DFT results

- 0.5 ML O(3-fold hollow)/Mo(110)-(2×1), surface Mo atom (bonded to 2 O and 10 Mo, and to F of the adsorbate; 1.1 Å below the adsorbate-free surface's top heavy atom; one of 2 alike) beside reacted F2 (split into 2 × F (on Mo)), surface coverage 0.89 nm⁻²: PBEsol ΔSCF on r2SCAN+rVV10 geometries (remark: its lab check passed, but had no case like this; other products may be lower) binding energy of the Mo 3d5/2 photoemission line (zero at the Fermi level, calibrated using one measured line) 228.34 eV, molybdenum 3d5/2 core-electron binding energy shift (ΔCEBE) from the same level in the substrate 0.44 eV